Computed values

formula  case  functional  remark  infrared intensity I⊥ (per cell, field perpendicular to the surface plane) [km/mol]
α-cristobalite SiO₂(101) surface with 4.9 single silanol groups per nm²  band of the Si-O stretch of OH bonded to Si (mixed with the bend of OH bonded to Si; motion of the slab's own bonds; 5 modes per cell) at the reacting site before the step O-H* + Hf(MeCp)2Me(OMe) → O-Hf(MeCp)2(OMe)* + CH4, computational cell 1.6 nm² in area  r2SCAN+rVV10  not checked against measurements  370